We ran PET-MAD-S 1.6 (machine-learned potential) on Cd₃SnS₂Se₂ [#160] and found that its formation energy from the elements is -0.62 eV/atom. We ran HSE on ZrS2 [P21/m] and found that its calculated Eg (direct) is 2.118 eV. We ran r²SCAN on FeCo4Pd [P3m1] and found that its mean atomic volume is 11.8 Å³/atom. We ran HSE12 on SnCu₇ [#225] (remark: without LO-TO splitting) and found that its ω_max(Γ) is 240 cm^-1. When VTiTa₄N₆ [#174] is calculated with LDA, the electronic density of states near the Fermi level (within about 0.4 eV) is 0.170 states/eV per atom. We ran PET-OMAD-S (machine-learned potential) on Al3N2As [P3m1] and found that its mean atomic volume is 13.8 Å³/atom. We ran LDA on RhIrSrS₆ [#149] and found that its formation energy from the elements is -0.73 eV/atom. We ran BEEF-vdW on Zn₃CdS₃Te [#156] (remark: doubtful: the gap is so narrow that the bands may be inverted) and found that its effective mass of electrons is 0.10 m_e. When Na2In3Cl5 [C2/m] is calculated with PET-MAD-S 1.6 (machine-learned potential), the Hill shear modulus is 9.39 GPa, the Young's modulus (Voigt–Reuss–Hill average) is 23.80 GPa, the highest Γ-point phonon frequency of the simulation cell is 198.8 cm^-1, the ν_VRH is 0.268, the aggregate compressional wave velocity VP is 2.935 km s⁻¹ and the aggregate shear-wave velocity VS is 1.653 km s⁻¹. We ran GGA-PBEsol on WCu₃As₂ [#115] (at the lattice parameters of CrCu₃As₂) and found that its lowest Γ-point phonon frequency excluding acoustic modes (imaginary reported as negative) is 77.34 cm^-1. We ran PET-OMat-S (machine-learned potential) on Ti8In [I4/mmm] and found that its lowest Γ-point phonon frequency excluding acoustic modes (imaginary reported as negative) is 106.0 cm^-1. When Ba3SrTe2Br4 [Pm] is calculated with r²SCAN0, the calculated electronic band gap is 4.39 eV.